crystal  space group  system  method  remark  result
MgTi2Pt2  P4/mbm  (100) surface, 11.3 Å film  HSE06  -  near-Fermi-level density of states (DOS, window half-width ≈ 0.2 eV) 0.449 states/eV per atom
Na3NbSe4(001) surface  I-43m  7.4 Å film  PBEsol  -  calculated E_g^dir 1.564 eV
TaRuRhGe  -  (100) surface slab, about 8 Å thick  r²SCAN  -  near-Fermi-level density of states (DOS, window half-width ≈ 0.2 eV) 0.695 states/eV per atom
Sn5Ge7  P2  -  LDA  -  near-Fermi-level density of states (DOS, window half-width ≈ 0.4 eV) 0.099 states/eV per atom
rock-salt PbPo(110) surface  -  13.9 Å film  PBEsol  -  electron affinity (EA) 4.2 eV
Ag4Hg2SiGeS8  Pm  -  HSE12s  doubtful: it includes the strain energy of another functional's geometry  enthalpy of mixing ΔH_mix from the Pmn21 end members Ag2HgSiS4 and Ag2HgGeS4 0.364 meV per atom
IrPdSi2  Pmc21  -  MACE-MPA-0 (machine-learned potential)  -  min. optical phonon freq. at Γ (imag. as negative) 67.17 cm-1
AgAt(110) surface  F-43m  14.1 Å film  r²SCAN  doubtful: the cells may differ in a second way, such as a distortion that only some of them made, so their differences needn't come from the stated change  electron affinity (EA) 4.5 eV
CsVI3  P6_3/mmc  neutral vanadium interstitial, 30-atom cell  PBEsol  not the ground state  total magnetization of the cell 15 μB
RbSc5Se8  C2/m  -  PBEsol  -  hole effective mass m_h* harmonically averaged over directions 0.317 mₑ
Nb2Mo2O11  R-3m  2D slab, 2 layers  r²SCAN+D3(BJ)  -  cleavage energy E_cl 0.5 J/m^2
Y4CuSeS2  P2/m  Sc-for-Y substitution (next to 2 Cu, 3 S and 1 Se), 1 in 16  rev-vdW-DF2  -  near-Fermi-level density of states (DOS, window half-width ≈ 0.4 eV) 0.533 states/eV per atom
Sb4SSeTe4  R3m  neutral vacancy on the Te sublattice (site 3 of 4), 40-atom cell  r²SCAN+D3(BJ)  -  mean outward relaxation of the nearest neighbours around the defect -0.249 Å; largest displacement of a host atom 0.267 Å
Bi2Sb2Te3Se3  -  sheet  r²SCAN+D3(BJ)  doubtful: it includes the strain energy of another functional's geometry  mixing energy relative to isostructural BiSbTe3 and BiSbSe3 sheets 15.88 meV per atom
HfNb2Al4  I4/mmm  -  r²SCAN  -  calculated E_g 0.0 eV
Sc4HfNi5  P4/mmm  -  r²SCAN  -  lattice parameter a 3.143 Å; unit-cell parameter c 15.89 Å; density 6.895 g/cm3; avg. NN distance r_NN 2.710 Å; minimum interatomic distance 2.671 Å
InGaAs2  -  (110) surface slab, about 8 Å thick  PBEsol  -  calculated E_g^dir 1.030 eV
RbMg3CdP3  Pmm2  -  HSE06  -  V/N 25 Å^3/atom
YSeF  P63/mmc  Bi substituting for Se, 1 in 18  r²SCAN  -  lattice parameter a 3.981 Å; unit-cell parameter c 8.112 Å; average nearest-neighbor distance at the 12-coordinate dopant site 3.147 Å; atomic volume change ΔΩ/Ω_0 1.393 %
VWGeSi3  Amm2  Fe-for-W substitution, 1 in 6  r²SCAN-L  doubtful: it includes the strain energy of another functional's geometry  ΔE_sub 0.7 eV
Pb2SSe  P4mm  N-for-S substitution, 1 in 8  optB88-vdW  doubtful: it includes the strain energy of another functional's geometry  ΔE_sub 3.4 eV
MgHgZn2Se4  I-42m  -  PBEsol  -  conduction-band effective mass 0.09 mₑ
Hf4MnFe3(110) surface  P4/mmm  11.0 Å film  r²SCAN  doubtful  γ_surf 2.0 J/m^2
SrCuGe(001) surface  P2_13  6.5 Å film  PBEsol  -  avg. NN distance r_NN 2.513 Å; film thickness (nucleus to nucleus) 4.846 Å; minimum interatomic distance 2.272 Å
Hf6CN2(11-20) surface  P-31m  5.6 Å film  rev-vdW-DF2  doubtful: it includes the strain energy of another functional's geometry  γ_surf 2.7 J/m^2
LiNiSO4F  P-1  neutral O interstitial, 32-atom cell  r²SCAN+rVV10  -  total magnetization of the cell 0.000 μB; maximum site-projected spin moment 1.731 μB
W2Mo13(110) surface  P-1  8.4 Å film  HISS  doubtful: a label or description may not fit the structure that was computed  E_vac − E_F 3.6 eV
CsNaPo(100) surface  P4/nmm  8.0 Å film  PBEsol  -  E_vac − E_VBM 3.8 eV
Lu6Al2N  Fm-3m  -  PET-OMAD-S (machine-learned potential)  -  V/N 22 Å^3/atom
Ba2Fe2OSe2F2(100) surface  I4/mmm  8.2 Å film  HSE06  -  near-Fermi-level density of states (DOS, window half-width ≈ 0.2 eV) 0.101 states/eV per atom; spin polarization ratio near the Fermi energy 43.24 %; maximum site-projected spin moment 3.412 μB
Fe3Co4Pt2Ni  P4mm  neutral Pt-on-Fe antisite (site 2 of 3), 40-atom cell  r²SCAN  -  mean outward relaxation of the nearest neighbours around the defect 0.083 Å; largest displacement of a host atom 0.246 Å
YSc2Cu  -  (110) surface slab, about 8 Å thick (on the ordered crystal's own axes)  optB88-vdW  -  near-Fermi-level density of states (DOS, window half-width ≈ 0.2 eV) 1.350 states/eV per atom